Crystal, Theory, Remark, Thermodynamic threshold (T = 0 K) [eV]
electron ionization of gaseous FeO(OH) with neutral loss of FeO to leave OH⁺ and 2 free electrons, ωB97M-V//ωB97X-D3(BJ), not checked against measurements; a ground state's spin is unsure, 16.75
gas-phase dissociative electron attachment e⁻ + AlHPh → AlPh⁻ + H, B2GP-PLYP-D3(BJ)//ωB97X-D3(BJ), not checked against measurements, 1.73